DFT results

According to N12, orthorhombic Hf6ZnAg5 (Cmm2) has a formation energy of -0.08 eV atom⁻¹.
At the TM level, monoclinic AgH3NBr (P21/m) shows a formation energy of -0.39 eV atom⁻¹.
At the AM05 level, rhombohedral CdGeN2 (R-3m) shows a formation energy of 0.62 eV atom⁻¹.
At the PET-OMat-S (machine-learned potential) level, monoclinic Al2BiAsTe4 (P2/m) shows a formation energy of -0.05 eV atom⁻¹.